First-principles data

According to PBEsol+D3(BJ), a (11$\bar{2}$0) slab of In$_{2}$Al$_{3}$P$_{5}$ (R3m) (8.0-Å-thick slab) has an IP of 5.58 eV.
According to HISS, the (100) surface of Ba2TbNbO6 (I4/m) (5.9 Å film) has an IP of 6.03 eV.
According to PBEsol, the (010) surface of In2TiF6 (C2/m) (7.5 Å film) has an IP of 6.36 eV.
At the MS1 level, a (110) slab of calcium molybdate (CaMoO$_{4}$) (I4$_{1}$/amd) (10.4-Å-thick slab) shows an IP of 7.78 eV.